Formula & Case & Theory & Remark & Result \\
\hline
Y₂O₃ (amorphous) & one He atom, at one cell's bottleneck, in a ring of 3 Y and 3 O atoms, centred 1.92 Å from the nearest atom of the undisturbed glass, closest contact He to O 2.08 Å & transition-state theory on r2SCAN+rVV10 & not checked against measurements; a learned potential made the glass; bonds of the glass change; uncertain by an order of magnitude or more; a real film may be far more permeable & common logarithm of that cell's permeation coefficient in mol/(m s Pa) for a dilute gas at 25 °C -37.5; common logarithm of that cell's permeation coefficient in mol/(m s Pa) for a dilute gas at 200 °C -28.6; common logarithm of that cell's permeation coefficient in mol/(m s Pa) for a dilute gas at 400 °C -24.0 \\
La₂Si₂O₇ (amorphous) & one H2O molecule, at one cell's bottleneck, in a ring of 2 La, 3 Si and 5 O atoms, centred 1.29 Å from the nearest atom of the undisturbed glass, closest contact H to O 1.82 Å & transition-state theory on r2SCAN+rVV10 & not checked against measurements; a learned potential made the glass; bonds of the glass change; for the intact gas, which may also react with the glass; a lower path may be missing; uncertain by an order of magnitude or more; a real film may be far more permeable & common logarithm of that cell's permeation coefficient in mol/(m s Pa) for a dilute gas at 200 °C -23.3; common logarithm of that cell's permeation coefficient in mol/(m s Pa) for a dilute gas at 400 °C -21.0; common logarithm of that cell's permeation coefficient in mol/(m s Pa) for a dilute gas at 900 °C -18.7 \\
InGaZnO₄ (amorphous) & one Kr atom, diffusion bottleneck in a single cell, its center 0.84 Å from the closest atom of the guest-free glass, closest contact d(Kr–Zn) = 2.53 Å & transition-state theory on r2SCAN+rVV10 & not checked against measurements; a learned potential made the glass; bonds of the glass change; the gas only turns or shifts at the saddle; one of the path's saddles is unconfirmed, so the barrier may be too low; a lower path may be missing; uncertain by an order of magnitude or more; a real film may be far more permeable & common logarithm of that cell's permeation coefficient in mol/(m s Pa) for a dilute gas at 25 °C -99.5; common logarithm of that cell's permeation coefficient in mol/(m s Pa) for a dilute gas at 200 °C -68.1; common logarithm of that cell's permeation coefficient in mol/(m s Pa) for a dilute gas at 400 °C -52.1 \\
ZrSiO₄ (amorphous) & one H2O molecule, at one cell's bottleneck, in a ring of 4 Zr, 3 Si and 7 O atoms, centred 1.6 Å from the nearest atom of the undisturbed glass, closest contact H to O 1.71 Å & transition-state theory on r2SCAN+rVV10 & not checked against measurements; a learned potential made the glass; may hold only below about 10^-7 Pa; for the intact gas, which may also react with the glass; uncertain by an order of magnitude or more; a real film may be far more permeable & common logarithm of that cell's permeation coefficient in mol/(m s Pa) for a dilute gas at 25 °C -25.3 \\
MgAl₂O₄ (amorphous) & one Ar atom, at one cell's bottleneck, in a ring of 3 Al, 3 Mg and 6 O atoms, centred 1.5 Å from the nearest atom of the undisturbed glass, closest contact Ar to Mg 2.57 Å & transition-state theory on r2SCAN+rVV10 & not checked against measurements; a learned potential made the glass; bonds of the glass change; uncertain by an order of magnitude or more; a real film may be far more permeable & common logarithm of that cell's permeation coefficient in mol/(m s Pa) for a dilute gas at 25 °C -84.6; common logarithm of that cell's permeation coefficient in mol/(m s Pa) for a dilute gas at 200 °C -58.6; common logarithm of that cell's permeation coefficient in mol/(m s Pa) for a dilute gas at 400 °C -45.4 \\
TiSi₂O₆ (amorphous) & one CO2 molecule & transition-state theory on r2SCAN+rVV10 & not checked against measurements; a learned potential made the glass; for the intact gas, which may also react with the glass; uncertain by an order of magnitude or more; a real film may be far more permeable; in some cells counted from a lower form of the glass & decadic logarithm of the gas permeability coefficient in mol/(m s Pa), low-concentration limit, 200 °C, median of 5 model cells -25.4; decadic logarithm of the gas permeability coefficient in mol/(m s Pa), low-concentration limit, 400 °C, median of 5 model cells -22.6; decadic logarithm of the gas permeability coefficient in mol/(m s Pa), low-concentration limit, 900 °C, median of 5 model cells -19.6 \\
GeO₂ (amorphous) & one triplet O2 molecule & transition-state theory on r2SCAN on r2SCAN+rVV10 geometries & not checked against measurements; a learned potential made the glass; the search can miss sites where the gas takes an electron or reacts; uncertain by an order of magnitude or more; a real film may be far more permeable; in some cells the barrier is only a lower bound for its path & decadic logarithm of the gas permeability coefficient in mol/(m s Pa), low-concentration limit, 25 °C, median of 5 model cells -27.2; decadic logarithm of the gas permeability coefficient in mol/(m s Pa), low-concentration limit, 200 °C, median of 5 model cells -22.8; decadic logarithm of the gas permeability coefficient in mol/(m s Pa), low-concentration limit, 400 °C, median of 5 model cells -20.4 \\
As₂Se₃ (amorphous) & one H2O molecule & transition-state theory on r2SCAN+rVV10 & not checked against measurements; a learned potential made the glass; uncertain by an order of magnitude or more; a real film may be far more permeable; in some cells one of the path's saddles is unconfirmed, so the barrier may be too low, or a lower path may be missing & decadic logarithm of the gas permeability coefficient in mol/(m s Pa), low-concentration limit, 200 °C, median of 5 model cells -18.9; decadic logarithm of the gas permeability coefficient in mol/(m s Pa), low-concentration limit, 400 °C, median of 5 model cells -17.8 \\